Computed values

With r2SCAN+U, we obtain for monoclinic BiNi2BP2O10 [P2_1/m] a largest atomic moment of 1.73 μB, a magnetisation of 0.00 T and a lead of parallel spins over the best other order of -2 meV per magnetic atom.

With r2SCAN, we obtain for trigonal lithium aluminum sulfate (LiAl(SO4)2) [P3] a formation energy of -1.89 eV per atom.

With DD-r2SCANH with spin-orbit coupling, we obtain for monoclinic K3TlAc4Se8 [C2/m] a theoretical band gap of 3.53 eV.

With r2SCAN+U, we obtain for tetragonal Ni2(AsO4)F [I4_1/amd] a largest atomic moment of 1.72 μB, a magnetisation of 0.00 T and a lead of parallel spins over the best other order of -8.7 meV per magnetic atom.